Task: estimate the DD-PBE0 result for hydrogen interstitial (H_i) in a-In-Ga-Zn-O with In:Ga:Zn = 2:3:1 (174-atom supercell, sample 2, EF at the CBM, referenced to ½H2) (remark: a learned potential made the glass; not checked against measurements).
Answer: formation energy at the energetically preferred site for a hydroxyl beside a pair of trapped electrons, net charge -1 -0.50 eV

Task: estimate the HSE06 on r²SCAN geometries result for a Ga atom (bonded to 5 O; to 6 O without the defect; 2.07 Å from the defect) at an O vacancy (charge +2; the missing O was bonded to 1 In and 3 Ga; nearest metals Ga at 2.1 Å, Ga at 2.2 Å, Ga at 2.3 Å, In at 2.5 Å and Ga at 3.1 Å) in a-InGaZnO (In:Ga:Zn = 1:4:1) (remark: such values missed their lab check; a learned potential made the glass; includes a lasting rearrangement of the glass).
Answer: ⁷¹Ga quadrupole coupling constant (C_Q) -17.6 MHz

Q: What does r²SCAN on r²SCAN+rVV10 geometries give for the reaction Ge-Ge + H2S → Ge-SH + H-Ge of one molecule with one Ge-Ge bond in GeSe glass (at one representative 2.72 Å bond, attacked Ge coordinated to 2 Se and 1 Ge, leaving Ge coordinated to 2 Se and 2 Ge at 114°, 115° and 127° to that bond) (remark: the same calculation in r2SCAN+rVV10 missed its lab check on reaction energies; a learned potential made the glass; other bonds change too; includes a lasting rearrangement of the glass)?
A: The reaction energy relative to the gas-phase molecule and the pristine glass (negative = exothermic) is 0.90 eV.

Task: estimate the HSE06 on r²SCAN geometries result for an O atom (bonded to 1 In and 3 Zn; 3.32 Å from the defect) at interstitial H (charge -1; as a hydroxyl; nearest metals Zn at 2.5 Å, Zn at 2.5 Å, In at 2.6 Å, In at 2.9 Å and In at 3.1 Å) in amorphous indium-zinc oxide (1:1 In:Zn) (remark: such values missed their lab check; a learned potential made the glass; it may ionize in a larger cell; metals trap two of the electrons, and in HSE06 such forms are almost never as stable as charge +1; includes a lasting rearrangement of the glass).
Answer: ¹⁷O QCC (C_Q) -2.66 MHz

Task: estimate the optB88-vdW on rev-vdW-DF2 geometries result for an ordered monolayer of the amine C8H19N (R-NH2 → RNH2*, R = octyl) on adsorbate-free β-phase Mo2N(001) (molecular coverage 3.69 nm⁻², 2 per periodic cell) (remark: not checked against measurements; r2SCAN+rVV10's magnetism here may be an artefact; the uncoated surface has a lower, rebuilt form).
Answer: reaction energy per molecule relative to the uncoated surface and gas-phase molecules (negative = favorable) -2.02 eV

Q: What does r²SCAN+rVV10//rev-vdW-DF2 give for the splitting of surface-bound (CH3)2NNH2 into surface-bound CH3N(CH2)NH2 and one hydrogen adatom on iridium (111) precovered with methylcyclopentadienyl at an areal density of 1.9 nm⁻² (1.61 nm² surface supercell) (remark: the same calculation in rev-vdW-DF2 missed its lab check on clean surfaces' barriers; the clean surface's cell may differ in width)?
A: The transition-state energy relative to that on the clean surface, both referenced to the gas phase is 0.61 eV.

Task: estimate the HISS result for a Cr dopant on a Ga site in GaSb-I (total magnetic moment 3 μB for q = 0 and 4 μB for q = -1) (remark: may be a broken-symmetry spin state; this method missed its lab check).
Answer: acceptor ionization energy (0/-1) 0.16 eV and (0/-1) thermodynamic transition level below the conduction band edge 0.92 eV

Q: What does LAK on r²SCAN geometries give for an O atom (neighbours Ga at 1.90 Å (which has 4 O), Ga at 1.95 Å (4 O), Ga at 2.16 Å (5 O), In at 2.29 Å (6 O); 2.85 Å from the defect) at an O vacancy holding one H (charge -1; as H on metal; the missing O was bonded to 1 In and 2 Ga; nearest metals Ga at 1.5 Å, In at 1.6 Å, Ga at 2.3 Å, Ga at 3.3 Å and In at 3.4 Å) in amorphous indium-gallium oxide (1:2 In:Ga) (remark: such values missed their lab check; a learned potential made the glass; metals trap two of the electrons, and in HSE06 such forms are almost never as stable as charge +1)?
A: The ¹⁷O QCC (C_Q) is -2.68 MHz and the electric-field-gradient (EFG) asymmetry η is 0.38.

Q: What does r²SCAN+rVV10 give for SiMe3(NMe2) adsorbed on bare monoclinic ZrO2(001) (0.93 intact molecules per nm²) (remark: the surface is metastable, as it has a lower form; a bond of the surface opens)?
A: The shortest N_ads–Zr_surf bond distance is 2.43 Å, the largest Si-N bond length change, adsorbed minus free molecule is 0.095 Å, the largest C-N bond length change, adsorbed minus free molecule is 0.040 Å and the largest Si-C bond length change, adsorbed minus free molecule is -0.023 Å.

Q: What does PBEsol on HSE06 geometries give for Au on Si's site next to interstitial vanadium (V, which isn't a vacancy) in diamond cubic Si [Fd-3m] (charge 0, spin 1, about C3v symmetry, nucleus: Si with 3 Si at 2.34 to 2.41 Å, 1 Au at 2.44 Å and 1 V at 2.74 Å, 2.74 Å from the atom with the most spin, mean of 3 alike)?
A: The spin density integrated over the atom's Voronoi cell is 0.007 electrons.

Q: What does HSE give for As on N's site next to Li on Ga's site in wurtzite GaN [P63mc] (charge -1, spin 1/2, about C3v symmetry, nucleus: Li with 3 N at 1.96 Å, 1 As at 2.39 Å and 3 Ga at 2.64 Å, part of the defect, 2.39 Å from the atom with the most spin)?
A: The ⁷Li Fermi contact coupling A_iso is -4.43 MHz, the anisotropic ⁷Li hyperfine constant b (A∥ = a + 2b) is 2.12 MHz, the quadrupole coupling constant χ(⁷Li) is -0.40 MHz, the EFG asymmetry (Vxx − Vyy)/Vzz is 0.00, the spin density integrated over the atom's Voronoi cell is 0.042 electrons and the atomic s spin population ρs (PAW sphere) is -0.001 electrons.

Task: estimate the ωB97M-V/SMD//B3LYP-D4 result for the aqueous oxidation of the Si-Si bond of SiF-Si at a corner of a ten-atom cage cut from silicon and capped with H, as on a (111) face (a cluster model of silicon) by H2SO5 (3 further explicit waters, etchant at 1 mol/L, its parts already together, one-step oxidation) (remark: this method missed its lab check).
Answer: Eel(reactant complex) − Eel(separated reactants) -24.4 kJ/mol, electronic energy of the transition state relative to the separated reactants (2 Si-O bonds form, Si-Si breaks, O-O breaks and 2 H transfers) 55.9 kJ/mol and relative electronic energy of the product complex (separated reactants set to zero) -534.1 kJ/mol